According to PET-OMat-S (machine-learned potential), orthorhombic MgLi2SiS4 (Ama2, #40) has a formation energy per atom of -1.0 eV per atom.
At the r²SCAN level, tetragonal Fe2NiB (I-4, #82) (+4.5% uniaxial strain along [100]) (remark: doubtful: the cells may differ in a second way, such as a distortion that only some of them made, so their differences needn't come from the stated change) shows a cell length c of 4.225 Å, a ρ of 7.781 g cm⁻³, a mean nearest-neighbour distance of 2.119 Å, a shortest Ni nearest-neighbour distance of 2.066 Å, a longest center-to-vertex distance in the Ni coordination polyhedron of 2.742 Å and an average strain perpendicular to the loading direction of -2.080 %.